Calculated properties

A sheet of orthorhombic HBiSe<sub>2</sub>O<sub>6</sub> in Cmc2<sub>1</sub> (1 layer thick) was studied in PBEsol+D3(BJ) (remark: doubtful), where its electron affinity equals 2.89 eV.
Within DFT (PBEsol), the (100) surface of Cs2GeI4 in I4/mmm (14.5 Å film) is found to have an electron affinity of 3.71 eV.
Within hybrid DFT (HSE06), a (101) slab of tetragonal Cs<sub>2</sub>TeCl<sub>4</sub>Br<sub>2</sub> in I4/mmm (t<sub>film</sub> = 12.2 Å) is found to have an electron affinity of 3.16 eV.
A (10-11) slab of rhombohedral scandium(III) telluride in R-3c (t<sub>film</sub> = 8.9 Å) was studied in HISS, where its electron affinity equals 4.08 eV.